{"compound": "Bi3ScSr3", "space_group": "#12", "method": "r2SCAN+rVV10", "C11 [GPa]": 59.9, "C12 [GPa]": 14.3, "C13 [GPa]": 23.3, "C22 [GPa]": 47.1, "C23 [GPa]": 24.0, "C33 [GPa]": 52.6}